Computed values

| compound | space group | case | method | remark | result |
|---|---|---|---|---|---|
| Ga₂AlP₂As | P3m1, no. 156 | -3.6% (0001) biaxial strain, out-of-plane dimension fixed | GGA-PBE | - | hole eff. mass (directional harmonic avg.) 0.239 m₀; ΔE vs. the undeformed cell 35.54 meV atom⁻¹; direction-averaged in-plane stress σ_ip (positive for tension) -7.867 GPa |
| Ca₃SO₆ | Cmcm, no. 63 | under 2 GPa pressure | DFT-LDA | doubtful | hole eff. mass (directional harmonic avg.) 1.451 m₀ |
| LiBiO₂ | R3̄m, no. 166 | - | r2SCAN+SOC | - | hole eff. mass (directional harmonic avg.) 1.182 m₀ |
| CsLuTi₂O₆ | Amm2, no. 38 | under 3 GPa pressure | AM05 | - | hole eff. mass (directional harmonic avg.) 1.443 m₀ |
| Sc₂O₂Se | I4/mmm, no. 139 | - | rSCAN | - | hole eff. mass (directional harmonic avg.) 0.482 m₀ |
| SnHg₃Hf₄O₁₂ | Im3̄, no. 204 | - | GGA-PBEsol | - | hole eff. mass (directional harmonic avg.) 1.104 m₀ |
| GeTi₃O₈ | P312, no. 149 | -4.5% uniaxial strain parallel to [0001] | GGA-PBEsol | doubtful | hole eff. mass (directional harmonic avg.) 2.631 m₀ |
| Y₃BiO₄Se₂ | Amm2, no. 38 | +1% (010) biaxial strain | r²SCAN | doubtful: the k-points may have missed a band edge, or a crossing of bands | hole eff. mass (directional harmonic avg.) 0.726 m₀ |
| Cs2AgScCl6 | P-3m1 | - | GGA-PBE | doubtful | hole eff. mass (directional harmonic avg.) 6.088 m₀ |
| Ba2ZrPbO6 | P4/mmm | - | GGA-PBE | doubtful | hole eff. mass (directional harmonic avg.) 1.361 m₀ |
| In₂GaP₃ | P3m1, no. 156 | +0.75% uniaxial strain parallel to [0001] | GLLB-SC | - | hole eff. mass (directional harmonic avg.) 0.202 m₀ |
| chromium difluoride | P2₁/c, no. 14 | +1.5% uniaxial strain parallel to [100] | GGA-PBE | doubtful | hole eff. mass (directional harmonic avg.) 6.698 m₀ |
| monoclinic zirconium oxide | P2₁/c, no. 14 | +3% (001) biaxial strain | GGA-PBEsol | doubtful | hole eff. mass (directional harmonic avg.) 2.613 m₀ |
| Ba₂SrSn₃O₉ | P3̄m1, no. 164 | - | GGA-PBE | doubtful | hole eff. mass (directional harmonic avg.) 1.008 m₀ |
| In₃Ga₂AlP₆ | P3m1, no. 156 | - | GGA-PBEsol | - | hole eff. mass (directional harmonic avg.) 0.245 m₀ |
| Li₂SbTaO₆ | R3, no. 146 | - | GGA-PBE | doubtful | hole eff. mass (directional harmonic avg.) 3.930 m₀ |
| MoW₃S₆Se₂ | Cm, no. 8 | - | PBE+D3(BJ) | - | hole eff. mass (directional harmonic avg.) 0.714 m₀ |
| CaSc2TiO6 | Imm2 | - | GGA-PBE | doubtful | hole eff. mass (directional harmonic avg.) 1.901 m₀ |
| β-trisilicon tetranitride | - | +0.75% (0001) biaxial strain | GFN1-xTB (tight binding) | - | hole eff. mass (directional harmonic avg.) 1.743 m₀; ΔE vs. the undeformed cell 1.610 meV atom⁻¹; direction-averaged in-plane stress σ_ip (positive for tension) 3.023 GPa |
| Mg3CdO4 | Pm-3m | on the lattice of Mg3NiO4 | GGA-PBEsol | doubtful | hole eff. mass (directional harmonic avg.) 0.539 m₀ |
| LaAgOSe | P3m1, no. 156 | - | r²SCAN | doubtful: the gap is so narrow that the bands may be inverted | hole eff. mass (directional harmonic avg.) 0.248 m₀ |
| lanthanum zirconium oxide pyrochlore | - | +4.5% uniaxial strain parallel to [001] | GGA-PBE | - | hole eff. mass (directional harmonic avg.) 0.819 m₀; ΔE vs. the undeformed cell 18.50 meV atom⁻¹; uniaxial stress (tension positive) 9.237 GPa |
| RbCaBr₂I | Pmma, no. 51 | - | AM05 | doubtful | hole eff. mass (directional harmonic avg.) 1.019 m₀ |
| ordered Hg₀.₅Zn₀.₅S | P2, no. 3 | under uniaxial strain of +2.4% in the [001] direction, other dimensions fixed | GGA-PBEsol | doubtful: the gap is so narrow that the bands may be inverted | hole eff. mass (directional harmonic avg.) 0.694 m₀ |
| ordered AlP₀.₈₇₅As₀.₁₂₅ | Cm, no. 8 | +2% (010) biaxial strain | PBE+D3(BJ) | doubtful | hole eff. mass (directional harmonic avg.) 0.379 m₀ |
| TlNaI₂ | P4/mmm, no. 123 | - | RPBE | doubtful | hole eff. mass (directional harmonic avg.) 0.764 m₀ |
| Ge₂BiSbTe₅ | R3m, no. 160 | - | r2SCAN+rVV10 | doubtful: the gap is so narrow that the bands may be inverted | hole eff. mass (directional harmonic avg.) 0.515 m₀ |
| Hf2PbSiO8 | I-4m2 | - | revPBE | doubtful | hole eff. mass (directional harmonic avg.) 3.889 m₀ |
| Sb2O5 | P21/c | - | GGA-PBEsol | doubtful: this method may have relaxed the cell to another structure than the given one | hole eff. mass (directional harmonic avg.) 0.857 m₀ |
| Mg₂GeSiN₄ | Pc, no. 7 | under uniaxial strain of +3.6% in the [100] direction, other dimensions fixed | GGA-PBE | - | hole eff. mass (directional harmonic avg.) 1.775 m₀ |
| Y2Sc3In2N7 | R3m | -0.5% biaxial strain in the (0001) plane | GGA-PBEsol | - | hole eff. mass (directional harmonic avg.) 0.422 m₀; ΔE vs. the undeformed cell 0.897 meV atom⁻¹; direction-averaged in-plane stress σ_ip (positive for tension) -2.134 GPa |
| InAlPAs | Pm, no. 6 | +1.5% uniaxial strain parallel to [010] | r²SCAN | - | hole eff. mass (directional harmonic avg.) 0.238 m₀; ΔE vs. the undeformed cell 1.717 meV atom⁻¹; uniaxial stress (tension positive) 1.509 GPa |